Compound & Symmetry & Case & Functional & Remark & Result \\
\hline
gas-phase dissociation Cu(OH)(dmap) → Cu(dmap) + OH & - & dmap: 1-dimethylamino-2-propoxo & PBE0-D3(BJ)//ωB97X-D3(BJ) & not checked against measurements & BDE(0 K) 3.38 eV \\
aqueous [Ru(C2H7NO)(H2O)4]²⁺ & - & octahedral, singlet, ligand bound by 1 alcohol OH and 1 amine N, protonated at coordinated alcohol O; ligand, in any protonation state: ethanolamine & B3LYP-D4/C-PCM with no outer waters & - & internuclear distance between the most positively charged H and the O bonded to it 0.971 angstrom; zero-point energy correction 535.2 kJ/mol; coordination number of ruthenium 6 \\
fragmentation of surface-bound CH$_2$C into surface-bound CH$_2$ and a carbon adatom on the (001) face of beta-Mo$_2$N terminated by molybdenum and nitrogen & - & - & optB88-vdW//rev-vdW-DF2 & not checked against measurements & reaction energy for separately adsorbed reactants and products -0.12 eV \\
SiH3(NMe2) adsorbed on bare amorphous InGaZnO4 & - & 0.86 intact molecules per nm² & RPBE-D3//r2SCAN+rVV10 & not checked against measurements; one small patch, and a learned potential made the glass; at best metastable, as a reacted form is lower in r2SCAN+rVV10 & adsorption energy (negative if bound) -1.78 eV \\
BH$_2$I(ads) on Mo(321) & - & - & rev-vdW-DF2 & - & ΔE$_{ZPE}$ upon adsorption 0.01 eV; total net Bader charge summed over the adsorbate atoms -0.82 e; ΔΦ$_{ads}$ at an area of 1.11 nm² per adsorbate -0.11 eV; highest harmonic wavenumber of the adsorbate 2062 cm^-1 \\
single-layer NbOCl$_2$ with the NbOI$_2$-type structure & - & -4% equibiaxial strain, relaxation seeded with a polar structure & DFT (LDA) & the same calculation in r2SCAN+rVV10 missed its lab check; it has no polar well & polar displacement of the metals along the metal-oxygen chain axis 0.000 Å \\
(0001) face of beta-Si$_3$N$_4$ bearing 6.0 NH$_2$ and 6.0 NH species per square nanometre & - & Cl atom (bonded to Si; one of 2 alike) of intact adsorbed SiCl2, areal coverage of 0.67 per square nanometer & HSE06 ΔSCF on r2SCAN+rVV10 geometries & not checked against measurements; at best metastable, as a reacted form is lower & Cl 2p3/2 BE shift (reference: Cl attached to Si in SiCl$_2$ vapor) -3.49 eV \\
gaseous SiMe2(NEtMe) & - & name: (ethylmethylamido)dimethylsilicon & ωB97M-V//ωB97X-D3(BJ) & - & r$_{rms}$ (ionized orbital, vertical ionization) 1.9 angstrom \\
the reaction C2H4* → 2 CH2* on Ru/Si-terminated CsCl-type RuSi(110) & - & - & rev-vdW-DF2 & - & stretched C–C distance of the dissociating bond in the transition state 2.13 angstrom; magnitude of the TS imaginary frequency with the slab atoms held fixed 515 cm^-1; q$_{ads}$(TS), net Bader charge -0.95 e; ZPE difference between transition state and initial state -0.11 eV \\
the reaction SiH2Cl* → SiH2* + Cl* on Co/Si-terminated CoSi(100) & - & - & harmonic transition-state theory on rev-vdW-DF2 & this method missed its lab check on barriers & lg(k$_{fwd}$/s⁻¹) at 200 °C 11.6; lg(k$_{fwd}$/s⁻¹) at 300 °C 11.8; lg(k$_{fwd}$/s⁻¹) at 400 °C 12.0; log10 of the backward rate constant in site⁻¹ s⁻¹ at 300 °C and unit coverages 12.9 \\
the reaction CFC(O)O* → CC(O)O* + F* on Rh(211) & - & - & optB88-vdW//rev-vdW-DF2 & not checked against measurements & reaction energy for separately adsorbed reactants and products -1.07 eV \\
diamond cubic Si & Fd-3m & Pt on Si's site next to interstitial C, charge +1, spin 1/2, about Cs symmetry & DFT-HSE06 & - & total carbon spin population 0.56 electrons; total platinum spin population 0.00 electrons; total silicon spin population 0.43 electrons \\